Calculated properties

shorted parallel-plate capacitor made of (0001)-oriented WZ Zn0.67Mg0.33O and (111)-oriented, titanium-terminated TiN electrodes, 8 cation planes thick, ordered alloy with zigzag chains of the rarer cation, rock-salt TiN strained to fit the film, single domain, at the interface that the polarization points toward by r2SCAN+rVV10 (remark: not checked against measurements; the electrode is strained by up to 6.1%; an interface reacted; the film reconstructed here) → areal density of contacts from the film's O to the electrode's Ti 33.0 per nm², shortest length of contacts from the film's O to the electrode's Ti 2.03 Å, mean length of contacts from the film's O to the electrode's Ti 2.07 Å, areal density of contacts from the film's Mg to the electrode's Ti 11.0 per nm², shortest length of contacts from the film's Mg to the electrode's Ti 3.00 Å, mean length of contacts from the film's Mg to the electrode's Ti 3.01 Å